First-principles data

| formula | symmetry | system | method | result |
|---|---|---|---|---|
| Ir1 Ni6 Pt1 | #123 | cell parameters taken from Rh6IrPt | TM | DOS within ~0.2 eV of EF 1.433 states/eV per atom; degree of spin polarisation around EF -68.18 %; maximum site-projected spin moment 0.962 μ_B |
| Cl6 Nb1 Rb2 | #225 | - | rSCAN | calculated E_gap 0.00 eV |